First-principles data

Tl3Pm2YSe6 [C2/m] was studied in r²SCAN+rVV10, where its nearest neighbours (Y–Se) equals 2.88 Å, its nearest neighbours (Pm–Se) equals 2.94 Å and its nearest neighbours (Tl–Se) equals 3.28 Å.
Within r²SCAN+rVV10, RbAg2TaTe4 (rubidium silver tantalum telluride) [Ama2] is found to have a nearest neighbours (Ta–Te) of 2.62 Å, a nearest neighbours (Ag–Te) of 2.74 Å and a nearest neighbours (Rb–Te) of 3.71 Å.
the Ca-Zn-Ga compound Ca2Zn5Ga3 [Ibam] was studied in DFT (r2SCAN), where its nearest neighbours (Zn–Ga) equals 2.46 Å and its nearest neighbours (Ca–Ga) equals 3.18 Å.
CaAg2Ge (calcium silver germanide) [Cmc2_1] was studied in DFT (r2SCAN), where its nearest neighbours (Ag–Ge) equals 2.66 Å and its nearest neighbours (Ca–Ag) equals 3.04 Å.
Within DFT (r2SCAN), SrPtZnSi2 [I-4m2] is found to have a nearest neighbours (Si–Si) of 2.45 Å, a nearest neighbours (Pt–Si) of 2.50 Å, a nearest neighbours (Zn–Si) of 2.50 Å and a nearest neighbours (Sr–Si) of 3.23 Å.
Within r²SCAN+rVV10, Ba4CeS6 (barium cerium sulfide) [R-3c] is found to have a nearest neighbours (Ce–S) of 2.72 Å and a nearest neighbours (Ba–S) of 3.12 Å.
Within r²SCAN+U, ZnInVF6 (zinc indium vanadium fluoride) [C2] is found to have a nearest neighbours (V–F) of 1.92 Å, a nearest neighbours (Zn–F) of 2.02 Å and a nearest neighbours (In–F) of 2.69 Å.
Sc7C5 (scandium carbide) [C2/m] was studied in DFT (r2SCAN), where its nearest neighbours (Sc–C) equals 2.25 Å.
HgTiI3 [P-6c2] was studied in r²SCAN+U+rVV10, where its nearest neighbours (Ti–I) equals 2.82 Å and its nearest neighbours (Hg–Hg) equals 3.34 Å.
Within DFT (r2SCAN), BaFe4P12 (barium iron phosphide) [Im-3] is found to have a nearest neighbours (P–P) of 2.27 Å, a nearest neighbours (Fe–P) of 2.28 Å and a nearest neighbours (Ba–P) of 3.05 Å.
Within DFT (r2SCAN), NaAlSi [P4/nmm] is found to have a nearest neighbours (Al–Si) of 2.56 Å and a nearest neighbours (Na–Si) of 3.12 Å.
Within DFT (r2SCAN), ZrVPd6 [P4/mmm] is found to have a nearest neighbours (Pd–Pd) of 2.76 Å, a nearest neighbours (V–Pd) of 2.76 Å and a nearest neighbours (Zr–Pd) of 2.79 Å.
LiTlSn2Br6 [R3] was studied in r²SCAN+rVV10, where its nearest neighbours (Li–Br) equals 2.76 Å, its nearest neighbours (Sn–Br) equals 2.79 Å and its nearest neighbours (Tl–Br) equals 3.22 Å.
Pt6Sr2BP [R-3m] was studied in DFT (r2SCAN), where its nearest neighbours (Pt–B) equals 2.14 Å, its nearest neighbours (Pt–P) equals 2.43 Å and its nearest neighbours (Sr–Pt) equals 3.13 Å.
CaPdP2O7 [Imma] was studied in DFT (r2SCAN), where its nearest neighbours (P–O) equals 1.48 Å, its nearest neighbours (Pd–O) equals 2.03 Å and its nearest neighbours (Ca–O) equals 2.28 Å.
PdCuAl2 [Fm-3m] was studied in DFT (r2SCAN), where its nearest neighbours (Cu–Al) equals 2.60 Å and its nearest neighbours (Pd–Al) equals 2.60 Å.
Within r²SCAN+U, Co5AlO8 (cobalt aluminum oxide) [R-3m] is found to have a nearest neighbours (Al–O) of 1.90 Å and a nearest neighbours (Co–O) of 1.92 Å.
the Hf-Rh-In compound Hf2Rh3In [P4/mmm] was studied in DFT (r2SCAN), where its nearest neighbours (Hf–Rh) equals 2.75 Å and its nearest neighbours (Rh–In) equals 2.85 Å.
the Sr-Ru-Bi compound SrRu4Bi12 [Im-3] was studied in r²SCAN+rVV10, where its nearest neighbours (Ru–Bi) equals 2.71 Å and its nearest neighbours (Sr–Bi) equals 3.63 Å.
Ti6Ca2O11N2 [Cm] was studied in DFT (r2SCAN), where its nearest neighbours (Ti–O) equals 1.74 Å, its nearest neighbours (Ti–N) equals 1.84 Å and its nearest neighbours (Ca–O) equals 2.40 Å.
Within DFT (r2SCAN), the Mg-Pt-In compound MgPt2In3 [Pmc2_1] is found to have a nearest neighbours (Pt–In) of 2.70 Å and a nearest neighbours (Mg–Pt) of 2.75 Å.
CaAlGe (calcium aluminum germanide) [P6_3/mmc] was studied in DFT (r2SCAN), where its nearest neighbours (Al–Ge) equals 2.52 Å, its nearest neighbours (Ca–Al) equals 3.02 Å and its nearest neighbours (Ca–Ge) equals 3.14 Å.
La2Ir4ZnGa3 [P-4m2] was studied in DFT (r2SCAN), where its nearest neighbours (Ir–Ga) equals 2.49 Å, its nearest neighbours (Ir–Zn) equals 2.54 Å and its nearest neighbours (La–Ga) equals 3.27 Å.
Within r²SCAN+rVV10, Cs6PbS4 [P63mc] is found to have a nearest neighbours (Pb–S) of 2.74 Å and a nearest neighbours (Cs–S) of 3.41 Å.
Within DFT (r2SCAN), Ca6Au2N3Cl [P-3m1] is found to have a nearest neighbours (Ca–N) of 2.43 Å, a nearest neighbours (Ca–Cl) of 2.95 Å and a nearest neighbours (Ca–Au) of 3.11 Å.
Cs3NbH8 (cesium niobium hydride) [Cm] was studied in DFT (r2SCAN), where its nearest neighbours (Nb–H) equals 1.82 Å and its nearest neighbours (Cs–H) equals 2.94 Å.
Within DFT (r2SCAN), Mo6FeRh3N2 (molybdenum iron rhodium nitride) [P2_1] is found to have a nearest neighbours (Mo–N) of 2.10 Å, a nearest neighbours (Fe–Rh) of 2.46 Å and a nearest neighbours (Rh–Rh) of 2.58 Å.
Within DFT (r2SCAN), PdAu3In2 [C2/m] is found to have a nearest neighbours (Pd–In) of 2.77 Å, a nearest neighbours (Au–In) of 2.79 Å and a nearest neighbours (Au–Au) of 2.84 Å.
Within r²SCAN+rVV10, the Sr-Ag-Bi compound Sr3Ag2Bi3 [Cmcm] is found to have a nearest neighbours (Ag–Bi) of 2.88 Å, a nearest neighbours (Sr–Ag) of 3.38 Å and a nearest neighbours (Sr–Bi) of 3.38 Å.
CaInP2O8 [C2/m] was studied in DFT (r2SCAN), where its nearest neighbours (P–O) equals 1.52 Å, its nearest neighbours (In–O) equals 2.10 Å and its nearest neighbours (Ca–O) equals 2.34 Å.
Within r²SCAN+rVV10, BaAg2InSe4 (barium silver indium selenide) [I-42m] is found to have a nearest neighbours (In–Se) of 2.60 Å, a nearest neighbours (Ag–Se) of 2.65 Å and a nearest neighbours (Ba–Se) of 3.34 Å.
Mg2Pt3As (magnesium platinum arsenide) [R-3m] was studied in DFT (r2SCAN), where its nearest neighbours (Pt–As) equals 2.50 Å and its nearest neighbours (Mg–Pt) equals 2.88 Å.